Calculated properties

* grain-boundary Y in bcc Mo, S3 (112)[1-10] symmetric tilt boundary, energetically preferred site, 0.73 nm² of boundary area per solute atom: r2SCAN shortest Y-Mo distance from the solute 2.84 Å, Bader charge of the Y solute 1.28 e, Voronoi volume of the Y solute 17.6 Å³